Calculated properties

| compound | symmetry | system | functional | result |
|---|---|---|---|---|
| trigonal VRu2TiN4 | P3m1, #156 | - | PBEsol+DMFT | highest long-lived on-site d-electron moment in the paramagnetic (PM) phase 0.229 μB; largest instantaneous d-shell moment m_inst 1.673 μB; quasiparticle mass renormalization 1.231 |
| orthorhombic NiAgCuAl | Pmmm, #47 | (001)-plane biaxial strain: +1% | r2SCAN | density of states within about 0.2 eV of the Fermi energy 0.407 states/eV per atom; average electron speed at the Fermi level 6.148 10⁵ m/s; strain energy per atom 1.674 meV/atom; average in-plane stress (tensile positive) 2.005 GPa |